DFT results

1. rhombohedral ordered Mg₁.₅Zn₃.₅Au (R3̄m): r2SCAN gold 5d density of states at the Fermi energy per eV per gold atom 0.036, zinc 3d density of states at the Fermi energy per eV per zinc atom 0.005
2. monoclinic TiTaW₃ (Cm): r2SCAN formation energy from the elements -0.06 eV atom⁻¹
3. monoclinic K₂AgU₃S₈ (Cm): r2SCAN+rVV10 hull distance 52 meV per atom, cohesive energy per atom 4.91 eV atom⁻¹, calculated density 4.75 g/cc, formation enthalpy with spin-orbit coupling -1.517 eV atom⁻¹
4. orthorhombic Zn₂PaPuO₈ (Cmmm): HSE06 theoretical direct gap E_g^dir 2.26 eV